First-principles data

With PBEsol, we obtain for Hf2TiVO8 (Immm) a spin polarisation near the Fermi level of 94.87 %, a largest spin moment on one atom of 0.967 μB and an energy relative to the Imm2 order of 15.54 meV/atom.